DFT results

| Crystal | Space group | System | measured | Method | Result |
|---|---|---|---|---|---|
| NiO | R-3m | - | ordered moment = 2 μB (rhombohedral, for Ni, neutron diffraction) | r²SCAN+SOC | highest spin magnetic moment among all atomic sites 1.545 μ_B; maximum on-site orbital magnetic moment (absolute value) 0.077 μ_B |
| LaMnSbO6 | P312 | -1% biaxial strain in the (10-10) plane | - | hybrid DFT (HSE06) | highest spin magnetic moment among all atomic sites 2.747 μ_B; total energy per atom referenced to zero strain 2.040 meV atom⁻¹; mean in-plane normal stress in the tension-positive convention -2.503 GPa |
| MoCrLa2O8 | C2 | uniaxial strain ∥ [001]: +3%, transverse dimensions constant | - | AM05 | highest spin magnetic moment among all atomic sites 1.637 μ_B |
| HgMn4S2Te3 | R3m | on the lattice of HgZn4S2Te3 | - | hybrid DFT (HSE06) | highest spin magnetic moment among all atomic sites 4.557 μ_B |